Simulation summary

According to GGA-PBEsol, CsCdBi (P4/nmm, tetragonal) has an energy of formation of -0.3 eV/atom.

At the r2SCAN meta-GGA level, Cu2ZnGeSeSTe2 (Cm, monoclinic) shows an energy of formation of -0.3 eV/atom.

According to TPSS, MgLaAg2 (R-3m, rhombohedral) has an energy of formation of -0.2 eV/atom.

At the HSE06 hybrid DFT level, IrPdNi2Si2 (P4mm, tetragonal) shows an energy of formation of -0.7 eV/atom.

At the GGA-PBEsol level, SrAu2As2 (I4/mmm, tetragonal) shows an energy of formation of -0.5 eV/atom.

At the DFT-LDA level, BaTl2Te4 (Cccm) (remark: doubtful: it includes the strain energy of another functional's geometry) shows an energy of formation of -0.5 eV/atom.

According to r2SCAN meta-GGA, Zr3Ir2RhAl3 (P-62m) has an energy of formation of -1.0 eV/atom.

At the LAK level, Sc2Nb2O7 (C2/m) (remark: doubtful: it includes the strain energy of another functional's geometry) shows an energy of formation of -3.2 eV/atom.